Computed values

* Ce₂Hf₂O₅Se₂ (I4/mmm): r2SCAN enthalpy of formation -3.32 eV atom⁻¹
* Sr₂Zn₃Al (Cm): r2SCAN ħω_p 3.54 eV, RMS Fermi velocity 5.08 ×10⁵ m/s, bulk resistivity × electron mean free path 22.4 ×10⁻¹⁶ Ω m², min. plasma freq. 2.82 eV, largest principal plasma frequency 4.04 eV, ρ × λ (best axis) 17.7 ×10⁻¹⁶ Ω m²
* Fr₂SnAs₂S₆ (P3̄m1): r²SCAN+rVV10 conduction-band effective mass 0.25 m0
* TaV4Ga3 (Immm): r2SCAN magnetic moment 0.00 Bohr magnetons per atom
* YCuAs₂ (P4/nmm): r2SCAN maximum ρλ over the transport axes 311 ×10⁻¹⁶ Ω m²
* NbO2Br (Pnma): r²SCAN+rVV10 electron occupation of the 4d subshell per niobium atom 2.6, occupied Nb 4d band center relative to the valence band maximum -4.25 eV, electron occupation of the 2p subshell per oxygen atom 4.8, occupied O 2p band center relative to the valence band maximum -3.53 eV, electron occupation of the 4p subshell per bromine atom 5.3, occupied Br 4p band center relative to the valence band maximum -1.41 eV
* Hf₂NbSi₂ (P4/mbm): r2SCAN total DOS at the Fermi energy calculated with SOC 0.34 per eV per atom, cohesive energy E_c including the spin-orbit interaction 6.40 eV atom⁻¹
* Ba₆Ga₂Bi (Immm): r2SCAN mean atoms-in-molecules (AIM) charge on Ba 0.91 e, mean atoms-in-molecules (AIM) charge on Ga -1.62 e, mean atoms-in-molecules (AIM) charge on Bi -1.96 e
* FeIrGa (P6̄2m): r2SCAN reflectance at 450 nm 56 %, reflectance at 550 nm 54 %, reflectance at 633 nm 57 %, reflectance at 650 nm 57 %
* RaGdAgSe3 (Cmcm): r²SCAN+rVV10 shifted to the HSE06 gap n_a(589 nm) 2.80, refractive index along the b axis at 589 nm 2.70, c-axis refractive index at 589 nm 2.78
* LiGdTe₂ (R3̄m): r²SCAN+rVV10 average spin moment m_s per Gd site including the moments it induces 7 μB
* Rb₂Zn₃PtF₁₂ (R3̄m): r2SCAN V_zz(Rb) 1.47 ×10²¹ V/m², asymmetry parameter of the electric field gradient at Rb 0.00, Rb NQCC (absolute value) 4.74 MHz, highest NQR transition frequency for Rb 2.37 MHz, V_zz(Zn) 8.58 ×10²¹ V/m², asymmetry parameter of the electric field gradient at Zn 0.18
* Sr2BiMnS5 (Cmc21): r2SCAN energy above the convex hull 50 meV/atom, cohesive energy per atom 4.08 eV atom⁻¹, mass per unit volume 4.50 g/cm^3, spin-orbit-corrected formation energy per atom -1.389 eV atom⁻¹
* VPO4 (P63mc): r²SCAN+U electron DOS mass m_de 4.6 m0, effective density of states for electrons at T = 300 K 2.5e+20 cm^-3, separation between the lowest conduction band and the next one of the same spin 0.00 eV, hole effective mass 3.6 m0, m*_DOS,h 3.7 m0, 300 K effective density of valence-band states N_V 1.8e+20 cm^-3
* Fr2NaGdBr6 (Fm-3m): r²SCAN+rVV10 shifted to the HSE06 gap long-wavelength refractive index 1.73, optical dielectric constant 2.99, refractive index at 589 nm 1.76, Abbe number V_d 42, threshold energy for direct absorption of 1 per micrometer 5.35 eV, computed optical absorption onset relative to E_g 0.07 eV
* Ca₂MgRh₂ (Immm): r2SCAN stiffness matrix element C44 21.2 GPa, stiffness matrix element C55 36.6 GPa, stiffness matrix element C66 33.0 GPa